{"formula": "Sc2InN3", "sg": "I4/mmm", "case": "(110) surface, 4.5 Å film", "xc": "vdW-DF-cx", "EA [eV]": 2.96}
{"formula": "YCuAsP", "sg": "P4/nmm", "xc": "LDA", "DOS within ~0.4 eV of EF [states/eV per atom]": 0.197}
{"formula": "InGaMgO4", "sg": "R3m, no. 160", "case": "(11-20) facet, thickness t = 5.0 Å", "xc": "LDA", "computed Eg^dir [eV]": 1.546}
{"formula": "LaIrSi3", "sg": "I4mm, no. 107", "case": "(1 0 0) facet, thickness t = 8.6 Å", "xc": "PET-MAD-S 1.6 (machine-learned potential)", "specific surface energy [J/m2]": 1.29}
{"formula": "alpha-Zr", "sg": "P63/mmc", "xc": "rSCAN", "DOS within ~0.4 eV of EF [states/eV per atom]": 0.969}
{"formula": "ScGa2AlN4", "sg": "P2/m, no. 10", "xc": "PBEsol", "effective mass of electrons [m_0]": 0.29}
{"formula": "MgCd3S4", "sg": "P21/m", "case": "(010) surface, 3.8 Å film", "xc": "r²SCAN", "remark": "doubtful: it includes the strain energy of another functional's geometry", "specific surface energy [J/m2]": 0.58}
{"formula": "HfNb2CN2", "sg": "Immm, no. 71", "case": "(0 0 1) facet, thickness t = 9.4 Å", "xc": "PBE", "remark": "doubtful: it includes the strain energy of another functional's geometry", "specific surface energy [J/m2]": 1.96}
{"formula": "NbWMo", "sg": "Fmm2", "case": "(010) surface, 4.5 Å film", "xc": "PBEsol", "DOS within ~0.2 eV of EF [states/eV per atom]": 1.072}
{"formula": "Rh2P", "sg": "Fm-3m", "case": "(111) surface, 9.5 Å film", "xc": "PBEsol", "specific surface energy [J/m2]": 1.83}
{"formula": "Al2PAs", "sg": "R3m, no. 160", "case": "(11-20) facet, thickness t = 6.0 Å", "xc": "PBE+D3(BJ)", "computed Eg^dir [eV]": 0.362}
{"formula": "VW", "sg": "Pm-3m, no. 221", "xc": "PET-OMat-S (machine-learned potential)", "mixing energy relative to V and W in the Im-3m structure [meV atom⁻¹]": -72.51}
{"formula": "TaSi3C4", "sg": "Cm, no. 8", "case": "neutral V_{Si} center (site 3 of 3), 24-atom supercell, elemental reference states", "xc": "optB88-vdW", "remark": "doubtful: it includes the strain energy of another functional's geometry", "E_f [eV]": 0.54}
{"formula": "Ga5As4Sb", "sg": "Cm, no. 8", "xc": "PET-MAD-S 1.6 (machine-learned potential)", "Debye temperature derived from elastic moduli [K]": 307.2}
{"formula": "W2CoAl5", "sg": "P4/mmm, no. 123", "case": "Ga_{Al} center (next to 8 Al and 4 W), on 1 of 20 sublattice sites", "xc": "PBEsol", "DOS within ~0.4 eV of EF [states/eV per atom]": 0.488, "spin polarisation near the Fermi level [%]": -41.26, "total spin magnetic moment of the cell [Bohr magnetons]": 6.427, "maximum local spin moment [Bohr magnetons]": 1.254}
{"formula": "SrS", "case": "(001)-cut slab, approx. thickness 9 Å, Pb instead of the outermost Sr", "xc": "PBEsol", "computed Eg^dir [eV]": 1.006}